a (100)-oriented TaWMo surface in #107 (9.5 Å thick layer) was studied in DFT (LDA), where its density of states within about 0.2 eV of the Fermi level equals 0.957 states/eV per atom.